Within DFT (r2SCAN), SnGe20Si11 (I-42m) is found to have a magnetic moment of 0.00 μB per atom. Within DFT (r2SCAN), Li21Pd16H21 (I4/mmm) is found to have a bulk modulus of 67 GPa. Sc3Ru2Si3 (Cmcm) was studied in DFT (r2SCAN), where its density equals 5.20 g/cm³, its energy above competing phases equals 3 meV/atom, its cohesive energy equals 5.78 eV/atom and its states at Fermi level equals 0.36 per eV per atom. Ce3(PO4)4 (P1) was studied in r²SCAN+U, where its density equals 4.61 g/cm³ and its energy above competing phases equals 28 meV/atom.